Formula; Space group; Case; Theory; Remark; Result
5-layer stack of WS2 in AbA BcB CbC BcB AbA stacking; -; sites lettered from the bottom, anions in capitals; HSE06 on r2SCAN+rVV10 geometries; not checked against measurements; "E_CBM(K) − E_vac (top side) -3.800 eV; proportion of the conduction-band-edge state localised in layer 1 from the bottom 50 %; proportion of the conduction-band-edge state localised in layer 2 from the bottom 0.00 %; proportion of the conduction-band-edge state localised in layer 3 from the bottom 0.00 %; proportion of the conduction-band-edge state localised in layer 4 from the bottom 0.00 %; proportion of the conduction-band-edge state localised in layer 5 from the bottom 50 %"
InGaZnO₄ (IGZO); No. 10; Ir replacing Ga (Ir_Ga), with its cations ordered, net spin 1 μB at charge +1 and 2 μB at charge 0; r2SCAN; such energies were too low in their lab check; "vertical absorption energy for exciting an electron from the defect at charge 0 to the conduction band 1.40 eV; vertical emission energy for radiative capture of a hole by the defect in charge state 0 0.40 eV"
β-Ga₂O₃ (C2/m) with substitutional Ce_Ga at a concentration of 1.6×10²¹ cm⁻³ (4.17% of Ga sites); -; periodic array of neutral dopants, site beside 6 O, at the undoped r2SCAN lattice, site symmetry m, no spin-orbit coupling; r2SCAN; "not checked against measurements; dopant states pin the Fermi level, so the carrier count is an estimate"; "mean energy of the minority-spin Ce f level in the conduction band (above the valence band edge) 5.57 eV; bottom of the minority-spin Ce f level in the conduction band (above the valence band edge) 5.22 eV; top of the minority-spin Ce f level in the conduction band (above the valence band edge) 6.36 eV; filling of the minority-spin Ce f level in the conduction band 0.0 %; share on Ce of the minority-spin Ce f level in the conduction band 84 %"
surface reaction SiH₂OCH(CH₂N(CH₃)₂)(CH₃)(ads) → dmap(ads) + SiH₂(ads) on NiSi₂(111) (Si termination); -; dmap: 1-dimethylamino-2-propoxide; r2SCAN+rVV10//rev-vdW-DF2; the same calculation in rev-vdW-DF2 missed its lab check; transition-state energy relative to the adsorbed reactant 0.89 eV
amorphous In-Ga-Zn-O (In:Ga:Zn = 1:2:1); -; "In atom (neighbours O at 2.06, 2.10, 2.11, 2.25 and 2.25 Å; nearest metal Zn at 3.14 Å), defect-free, quenched sample 3"; HSE06 ΔSCF on r2SCAN geometries; "not checked against measurements; a learned potential made the glass"; In 3d chemical shift in binding energy, referenced to the average of all In sites in the defect-free film 0.00 eV
gas-phase DEA reaction WF₃ + e⁻ → WF₂⁻ + F; -; -; r2SCAN-D4//ωB97X-D3(BJ); "not checked against measurements; a ground state's spin is unsure"; minimum energy thermochemically required for the reaction at 0 K 4.67 eV
amorphous In-Ga-O with In:Ga = 1:1; -; "In atom (neighbours O at 2.00, 2.05 and 2.14 Å; H at 1.71 Å; nearest metal In at 3.19 Å; 1.71 Å from the defect) at interstitial H (charge -1; as H on metal; nearest metals In at 1.7 Å, In at 2.0 Å, Ga at 3.2 Å, Ga at 3.5 Å and In at 3.5 Å)"; LAK on r2SCAN geometries; "such values missed their lab check, which had only other elements; a learned potential made the glass; usually not the lowest form at this charge; includes a lasting rearrangement of the glass"; "¹¹⁵In quadrupolar coupling constant C_Q 399 MHz; asymmetry parameter η of the electric field gradient tensor 0.67"
Ir(111), with a quarter layer of O in fcc hollows (2×2); -; Ru atom (bonded to H and 10 C) of intact adsorbed RuCp2, coverage 0.98 per nm²; r2SCAN on r2SCAN+rVV10 geometries; partly dissociated, with a bond stretched by over 18%; "ground-state QTAIM charge of Ru 0.65 e; Ru Bader charge (core-hole state, incl. hole charge) 0.36 e; ΔN_Bader of the adsorbate (core-hole state minus ground state, overestimates charge transfer) 0.70"
Cl on Se's site beside a vacancy of Se across the layer in free-standing monolayer 2H-WSe2; -; -; HSE06; "a lower bound, as the guest's own compounds aren't counted; not checked against measurements"; "formation energy of the neutral defect under W-rich conditions, with μ_Cl referenced to Cl₂ gas 1.71 eV; formation energy of the neutral defect under Se-rich conditions, with μ_Cl referenced to Cl₂ gas 3.66 eV"
gaseous OsH2; -; name: osmium dihydride; ωB97X-D3(BJ); -; "harmonic wave number ν̃ of vibration 1 of 3 in order of increasing energy 687 cm^-1; harmonic wave number ν̃ of vibration 2 of 3 in order of increasing energy 2234 cm^-1; harmonic wave number ν̃ of vibration 3 of 3 in order of increasing energy 2260 cm^-1"
N on O's site in amorphous In-Ga-Zn oxide (In:Ga:Zn = 3:1:1); -; at an O site originally bonded to In at 2.12 Å, In at 2.24 Å, In at 2.34 Å, In at 2.37 Å; HISS; "a learned potential made the glass; not checked against measurements, and a related check on crystals missed; a single hole may be bound too weakly; one site in one model"; "(0/−) thermodynamic transition level below the conduction band edge 1.03 eV; (0/−) thermodynamic transition level above the valence band edge 2.05 eV"
gas-phase reaction WCl4 + H2 → WHCl3 + HCl; -; -; transition-state theory on CCSD(T)//PBE0-D3(BJ); "not checked against measurements; oxidative addition wasn't searched"; "log10 of the effective first-order rate constant in s⁻¹ for 100 Pa of coreactant at 200 °C -8.9; log10 of the effective first-order rate constant in s⁻¹ for 100 Pa of coreactant at 300 °C -6.4; log10 of the effective first-order rate constant in s⁻¹ for 100 Pa of coreactant at 400 °C -4.7"
interstitial H in a non-crystalline In-Ga-Zn mixed oxide (In:Ga:Zn = 2:1:3 by moles of metal); -; mean over 5 sites with 1 In + 2 Zn around the hydroxyl's O; HSE06; "a learned potential made the glass; not checked against measurements"; lowest single-hop barrier for proton transfer to another O, charge +1 0.66 eV
gas-phase dissociative ionization e⁻ + AsH(vinyl) → AsH⁺ + C2H3 + 2 e⁻; -; -; r2SCAN-D4//ωB97X-D3(BJ); not checked against measurements; minimum energy thermochemically required for the reaction at 0 K 12.72 eV
a Si dangling bond (backed by two N and one O) near the interface of Si4O5N2 on Si(001); -; 4.1 Å into the amorphous Si4O5N2 from interface 1, total charge 0, reaction: Si-H + H′2 → Si-H′ + HH′; r2SCAN; "one path at one site in one model; only H's modes are counted; not checked against measurements"; "ΔZPE of the forward barrier for H 0.024 eV; zero-point energy of the transition state minus that of the reactant state, with deuterium 0.017 eV; zero-point energy correction to the reverse barrier for hydrogen 0.033 eV; ZPVE correction to the reverse reaction barrier with D 0.023 eV; zero-point energy correction to the reaction energy, with hydrogen -0.009 eV; ZPE correction to the reaction energy (D) -0.006 eV"
fragmentation of gaseous RhCl₂(OH) into RhCl₂ and OH⁻ upon electron capture; -; -; PBE0-D3(BJ)//ωB97X-D3(BJ); "not checked against measurements; a ground state's spin is unsure"; minimum energy thermochemically required for the reaction at 0 K 0.53 eV
the gas-phase dissociative electron attachment e⁻ + RhCp(CO)(OH2) → Rh(CO)(OH2) + Cp⁻; -; -; r2SCAN-D4//ωB97X-D3(BJ); not checked against measurements; minimum energy thermochemically required for the reaction at 0 K 1.18 eV
the gas-phase oxidative addition Ir(C2H4)Cp + CH3OH → IrH(C2H4)(CH3O)Cp; -; -; ωB97X-D3(BJ); -; partial charge on the product's iridium atom (Hirshfeld scheme) 0.24 e
dissociation of adsorbed CHNH into HCN* and H* on Al-terminated RuAl(100); -; -; optB88-vdW//rev-vdW-DF2; not checked against measurements; surface reaction energy ΔE, each adsorbate in its own cell 0.35 eV
monoclinic HfO2(010) between W(110) electrodes; -; "O atom (bonded to 3 Hf at 2.09 to 2.27 Å and 1 W at 2.15 Å; 2.1 Å into the monoclinic HfO2(010) from the electrode's outer plane) in a stack"; LAK ΔSCF on r2SCAN geometries; "atoms' shifts narrowly missed their lab check; one small model of the interface; the oxide's binding energies are probably too high"; O 1s BE (vs. E_F, calibrated to one measured line) 531.13 eV
free-standing 2H-MoTe₂ monolayer with Mg at the Mo site; -; -; HSE06; such sites, shapes and spins missed their lab check; "Bader charge of the Mg atom in charge state -1 1.62 e; separation between the Mg atom and its closest neighbour, Te, for q = -2 2.84 Å; Bader charge of the Mg atom in charge state -2 1.62 e"
Be and Zr co-doped wurtzite GaN (8.33% and 8.33% of cation sites, respectively); -; stress-free, one quasi-random Ga40Be4Zr4N48 cell, single domain; PBEsol; not checked against measurements; "C11 315 GPa; C12 127 GPa; C13 104 GPa; C33 328 GPa; C44 81 GPa"
a Si dangling bond (backed by three N) near the interface of Si3N4 on the polar faces of GaN; -; 5.1 Å into the amorphous Si3N4 from interface 2, the N face, (000-1), of GaN against Si3N4, total charge 0, reaction: Si• + NH3 → Si-NH2 + H; HISS; "one path at one site in one model; the bonds that change differ from those named; the released atom ends up bonded, not free; a carrier stays in the bands, so the reacting atoms have another charge; not checked against measurements"; "forward reaction barrier 0.92 eV; reverse barrier 0.93 eV; reaction energy -0.01 eV"
CHF3 adsorbed on a free monolayer of MoS2, with one top S in 16 missing; -; coverage 0.72 per nm², intact; rev-vdW-DF2//r2SCAN+rVV10; not checked against measurements; ΔE_ads (negative means binding) -0.19 eV